HSE06 predicts that Sn_Ga-H complex near the a-HfO₂/a-InGa₃Zn₂O₈ interface (1.2 Å from interface 1 on the amorphous InGa₃Zn₂O₈ side) (remark: one site in one model; one charge is only metastable; the glass itself may hold the carrier; includes a wider rearrangement of the stack; its depth differs with its charge; this method missed its lab check) has a transition level above valence band of amorphous InGa3Zn2O8 (+2/0) of 3.64 eV.